| Compound | Symmetry | Method | Result |
|---|---|---|---|
| Mg4Ni | I4/m | r2SCAN meta-GGA | ⟨q_Bader⟩(Mg) 1.13 e; ⟨q_Bader⟩(Ni) -4.53 e |
| Rb2CeCu3F12 | R-3m | r²SCAN+U | ⟨q_Bader⟩(Rb) 0.94 e; ⟨q_Bader⟩(Ce) 2.63 e; ⟨q_Bader⟩(Cu) 1.45 e; ⟨q_Bader⟩(F) -0.74 e |
| NiCu2Al2 | C2/c | r2SCAN meta-GGA | ⟨q_Bader⟩(Ni) -1.48 e; ⟨q_Bader⟩(Cu) -0.82 e; ⟨q_Bader⟩(Al) 1.56 e |
| NaCr5Se8 | C2/m | r2SCAN meta-GGA | ⟨q_Bader⟩(Na) 0.90 e; ⟨q_Bader⟩(Cr) 1.25 e; ⟨q_Bader⟩(Se) -0.90 e |
| In2GaSe4 | I-42m | r²SCAN+rVV10 | ⟨q_Bader⟩(In) 1.00 e; ⟨q_Bader⟩(Ga) 1.07 e; ⟨q_Bader⟩(Se) -0.77 e |
| paramontroseite VO2 | - | r²SCAN+U | ⟨q_Bader⟩(V) 2.20 e; ⟨q_Bader⟩(O) -1.10 e |
| C24H38N6O4P2PdS4 | P-1 | r²SCAN+rVV10 | ⟨q_Bader⟩(S) -0.45 e |
| CsGaCl3 | P-1 | r²SCAN+rVV10 | ⟨q_Bader⟩(Cs) 0.88 e; ⟨q_Bader⟩(Ga) 1.14 e; ⟨q_Bader⟩(Cl) -0.67 e |
| Rb2CaCeO4 | P2/m | r2SCAN meta-GGA | ⟨q_Bader⟩(Rb) 0.81 e; ⟨q_Bader⟩(Ca) 1.56 e; ⟨q_Bader⟩(Ce) 2.26 e; ⟨q_Bader⟩(O) -1.36 e |
| Np2CmO6 | C2 | r²SCAN+U | ⟨q_Bader⟩(Np) 2.65 e; average QTAIM charge on Cm 2.17 e; ⟨q_Bader⟩(O) -1.24 e |
| Fe2B7 | Pbam | r2SCAN meta-GGA | ⟨q_Bader⟩(Fe) 0.54 e; ⟨q_Bader⟩(B) -0.15 e |
| K2B4O7 | P-1 | r2SCAN meta-GGA | ⟨q_Bader⟩(K) 0.88 e; ⟨q_Bader⟩(B) 2.43 e; ⟨q_Bader⟩(O) -1.64 e |
| Sr7CaMn4Fe4O24 | R3m | r²SCAN+U | ⟨q_Bader⟩(Sr) 1.63 e; ⟨q_Bader⟩(Ca) 1.65 e; ⟨q_Bader⟩(Mn) 2.00 e; ⟨q_Bader⟩(Fe) 1.97 e; ⟨q_Bader⟩(O) -1.20 e |
| Mo2Sb2O11 | R-3m | r²SCAN+rVV10 | ⟨q_Bader⟩(Mo) 2.79 e; ⟨q_Bader⟩(Sb) 3.30 e; ⟨q_Bader⟩(O) -1.11 e |
| PuPoO4 | I41/amd | r²SCAN+U | ⟨q_Bader⟩(Pu) 2.52 e; ⟨q_Bader⟩(Po) 2.49 e; ⟨q_Bader⟩(O) -1.25 e |
| CaTi2F10 | C2 | r2SCAN meta-GGA | ⟨q_Bader⟩(Ca) 1.73 e; ⟨q_Bader⟩(Ti) 2.55 e; ⟨q_Bader⟩(F) -0.68 e |
| C22H20CuN4O6 | P-1 | r²SCAN+rVV10 | ⟨q_Bader⟩(N) -0.98 e; ⟨q_Bader⟩(H) 0.08 e; ⟨q_Bader⟩(Cu) 1.15 e; ⟨q_Bader⟩(C) 0.35 e; ⟨q_Bader⟩(O) -1.10 e |
| Zr3Rh4In | Pmma | r2SCAN meta-GGA | ⟨q_Bader⟩(Zr) 1.63 e; ⟨q_Bader⟩(Rh) -1.31 e; ⟨q_Bader⟩(In) 0.33 e |
| Sr2Ag3GaSn4 | P-4m2 | r2SCAN meta-GGA | ⟨q_Bader⟩(Sr) 1.42 e; ⟨q_Bader⟩(Ag) -0.55 e; ⟨q_Bader⟩(Ga) -0.08 e; ⟨q_Bader⟩(Sn) -0.28 e |
| Pd4Sn3Si | Pm | r2SCAN meta-GGA | ⟨q_Bader⟩(Pd) -0.58 e; ⟨q_Bader⟩(Sn) 0.59 e; ⟨q_Bader⟩(Si) 0.58 e |
| AgCuSn2S4 | Fmm2 | r2SCAN meta-GGA | ⟨q_Bader⟩(Ag) 0.43 e; ⟨q_Bader⟩(Cu) 0.56 e; ⟨q_Bader⟩(Sn) 1.26 e; ⟨q_Bader⟩(S) -0.88 e |
| K5NbO4Cl2 | Amm2 | r2SCAN meta-GGA | ⟨q_Bader⟩(K) 0.85 e; ⟨q_Bader⟩(Nb) 2.62 e; ⟨q_Bader⟩(O) -1.30 e; ⟨q_Bader⟩(Cl) -0.84 e |
| Y4SiAsSe2 | P2/m | r2SCAN meta-GGA | ⟨q_Bader⟩(Y) 1.77 e; ⟨q_Bader⟩(Si) -2.15 e; ⟨q_Bader⟩(As) -1.92 e; ⟨q_Bader⟩(Se) -1.50 e |
| Ti4C3As | P63/mmc | r2SCAN meta-GGA | ⟨q_Bader⟩(Ti) 1.70 e; ⟨q_Bader⟩(C) -1.89 e; ⟨q_Bader⟩(As) -1.12 e |
| Ti6ZnAl2 | C2/m | r2SCAN meta-GGA | ⟨q_Bader⟩(Ti) 0.60 e; ⟨q_Bader⟩(Zn) -1.20 e; ⟨q_Bader⟩(Al) -1.05 e |
| Y2W2O7(TeO3)2 | P-1 | r2SCAN meta-GGA | ⟨q_Bader⟩(Y) 2.35 e; ⟨q_Bader⟩(W) 3.07 e; ⟨q_Bader⟩(Te) 2.40 e; ⟨q_Bader⟩(O) -1.20 e |
| Ba8SrB6N12 | Pm-3m | r2SCAN meta-GGA | ⟨q_Bader⟩(Ba) 1.51 e; ⟨q_Bader⟩(Sr) 1.56 e; ⟨q_Bader⟩(B) 2.08 e; ⟨q_Bader⟩(N) -2.17 e |
| Pt3TeS8 | R-3m | r²SCAN+rVV10 | ⟨q_Bader⟩(Pt) 0.52 e; ⟨q_Bader⟩(Te) 1.27 e; ⟨q_Bader⟩(S) -0.36 e |
| Nb2Zn3Al3 | Pmmm | r2SCAN meta-GGA | ⟨q_Bader⟩(Nb) 0.09 e; ⟨q_Bader⟩(Zn) -0.53 e; ⟨q_Bader⟩(Al) 0.47 e |
| HfFe2P2 | P-3m1 | r2SCAN meta-GGA | ⟨q_Bader⟩(Hf) 1.81 e; ⟨q_Bader⟩(Fe) 0.36 e; ⟨q_Bader⟩(P) -1.26 e |
| La6ZnAl3 | P21/m | r2SCAN meta-GGA | ⟨q_Bader⟩(La) 0.84 e; ⟨q_Bader⟩(Zn) -1.29 e; ⟨q_Bader⟩(Al) -1.25 e |
| Y2Rh5SnB2 | P4/mbm | r2SCAN meta-GGA | ⟨q_Bader⟩(Y) 1.72 e; ⟨q_Bader⟩(Rh) -0.68 e; ⟨q_Bader⟩(Sn) 0.35 e; ⟨q_Bader⟩(B) -0.21 e |